According to DFT (r2SCAN), orthorhombic W₅Mn (Cmmm) has a manganese site moment of 2.86 Bohr magnetons.
At the DFT (r2SCAN) level, cubic Zr₃TiN (Pm3̄m) shows an average volume of zirconium atoms by Bader partitioning of 19.5 Å³, an average volume of titanium atoms by Bader partitioning of 20.4 Å³ and an average volume of nitrogen atoms by Bader partitioning of 12.5 Å³.
At the GW (G0W0@r2SCAN) level, rhombohedral CoCr(BO₃)₂ (R3̄) shows a computed direct band gap of 2.83 eV, a computed band gap with SOC of 2.82 eV, a Z_VBM of 0.70 and a QP renormalization factor Z_CBM of 0.68.
At the DFT (r2SCAN) level, Ca2NiIrSb2 (Ibam) shows a formation energy from the elements of -0.68 eV per atom.
At the DFT (r2SCAN) level, orthorhombic VW₆Mo (Cmmm) shows an elastic constant C44 of 167 GPa, an elastic constant C55 of 130 GPa and an elastic constant C66 of 130 GPa.
At the DFT (r2SCAN) level, monoclinic Ca₃ScZr₂As₆ (C2/m) shows a reflectance at 450 nm of 27 %, a reflectance at 550 nm of 42 %, a reflectance at 633 nm of 43 % and a reflectance at 650 nm of 43 %.
According to DFT (r2SCAN), monoclinic FePt₄ (C2) has a formation energy from the elements of -0.17 eV per atom.
According to r2SCAN+U, monoclinic Sr₂CoSbO₆ (P2₁/c) has an effective mass of electrons of 12.00 m0.